DFT results

Crystal & Symmetry & System & Method & Remark & Result \\
\hline
Ca2AuGa & P4/mmm & - & r²SCAN & - & formation energy -0.6 eV/atom \\
Cs2TlMnCl6 & Fm-3m & (110) surface, 11.2 Å film & PET-OMat-S (machine-learned potential) & - & surface energy 0.1 J/m2 \\
NaLuO$_{2}$ & R$\bar{3}$m & (10$\bar{1}$0) facet, 3.8 Å slab & HSE06 & - & ionization energy 4.1 eV \\
CaCoF$_{4}$ & I4$_{1}$/a & - & PBEsol & - & lowest optical phonon at the zone centre (negative if imaginary) 59.86 cm⁻¹ \\
Cd$_{2}$Zn$_{2}$S$_{3}$Se & Fmm2 & Te substitutional on S (site 2 of 2), site fraction 1/12 & r²SCANh & - & calculated widest gap near the Fermi level 1.973 eV; calculated gap between filled and empty levels 1.973 eV \\
Mo$_{2}$SiGe$_{3}$ & Cm & - & PBEsol & - & density of states within about 0.2 eV of the Fermi level 0.176 states/eV per atom; shear modulus (Hill average) 156.1 GPa; Young's modulus (Hill average) 367.1 GPa; Poisson's ratio (Hill average) 0.176; longitudinal speed of sound in a polycrystal 6.877 km/s; transverse speed of sound in a polycrystal 4.312 km/s \\
Sr$_{2}$Cu$_{3}$O$_{5}$ & Cmmm & - & PBEsol+DMFT & - & largest lasting moment of a d shell in the paramagnet 0.347 μB; largest instantaneous moment of a d shell 0.908 μB; mass enhancement of the quasiparticles 3.153 \\
Ag$_{2}$CuAl$_{2}$ & Imm2 & neutral Cu-on-Ag antisite defect (next to 6 Ag, 2 Al and 4 Cu), 35 atoms per supercell, pure elements as reference & r²SCAN+SOC & doubtful: it includes the strain energy of another functional's geometry & formation energy 0.2 eV \\
Ta$_{2}$Se & P4/nmm & Ge substitutional on Ta (13-fold site), 25% Ge doping & r²SCAN & - & density of states within about 0.4 eV of the Fermi level 0.476 states/eV per atom \\
HfPdCuIn & F$\bar{4}$3m & (110) facet, 13.6 Å slab & TM & - & work function 4.3 eV \\
AgP$_{2}$VS$_{6}$ & - & ultrathin sheet & HSE06 & not the ground state & electron affinity 5.1 eV \\
Sr2TaNbO6 & Fm-3m & - & PBEsol & doubtful: two programs disagree under PBEsol & reflectance at 589 nm 5.458 %; refractive index at 589 nm 0.808; extinction coefficient at 589 nm 0.387; extinction coefficient at 193 nm 1.564 \\
TlHfS$_{2}$F & P2$_{1}$/m & (010) facet, 7.3 Å slab & r²SCAN+SOC & - & calculated smallest direct gap 2.777 eV \\
Co3CuAl4 & P2/m & - & WC & - & density of states within about 0.4 eV of the Fermi level 0.556 states/eV per atom \\
Fe$_{2}$CrMn & Immm & - & r²SCAN & doubtful & longitudinal speed of sound in a polycrystal 4.393 km/s; transverse speed of sound in a polycrystal 2.178 km/s; elastic Debye temperature 315.7 K \\
HfTiVSe6 & Cm & - & r²SCAN & - & calculated band gap 0.0 eV \\
TaPt$_{4}$ & C2/m & neutral N interstitial defect, 30-atom supercell & HSE06 & - & density of states within about 0.4 eV of the Fermi level 0.606 states/eV per atom \\
Y$_{5}$InAl$_{4}$ & P4/mmm & neutral Al vacancy defect (site 1 of 2), 40 atoms per supercell, pure elements as reference & PET-OMAD-S (machine-learned potential) & - & formation energy 1.3 eV \\
ZnHfN$_{2}$ & I$\bar{4}$2d & (110) facet, 6.6 Å slab & r²SCAN+D3(BJ)+SOC & doubtful: it includes the strain energy of another functional's geometry & surface energy 2.0 J/m2 \\
IrSiTe & P2$_{1}$/c & (010) facet, 12.5 Å slab & LDA & doubtful: it includes the strain energy of another functional's geometry & surface energy 1.6 J/m2 \\
SrAl & - & (11-20) film, about 9 Å thick & LDA & - & calculated band gap 0.0 eV \\
UWC2 & Pnma & (001) surface, 16.5 Å film & r²SCAN & - & calculated band gap 0.0 eV \\
SnTeS$_{4}$ & P2/m & - & HSE12s & - & calculated band gap 1.2 eV \\
BiAlF6 & R-3 & neutral Al vacancy, 32-atom cell & r²SCAN+D3(BJ)-ATM & - & net spin moment of the cell 3 μB; largest spin moment on one atom 0.294 μB \\